First-principles data

Compound & Space group & System & Method & Result \\
\hline
C$_4$H$_3$BrN$_2$ & P2$_1$/c, monoclinic & - & rVV10 & calculated direct band gap 3.161 eV \\
Li2Ga2SiS6 & Cc & - & RS-DDH & calculated bandgap 4.17 eV \\
InGaNSb & P3m1, trigonal & at 3 GPa & HSE06 hybrid DFT & calculated bandgap 0.00 eV \\
MgTi$_4$Ag$_2$Zn & R$\bar{3}$m, rhombohedral & - & vdW-DF2 & magnetic moment 0.26 μB/atom \\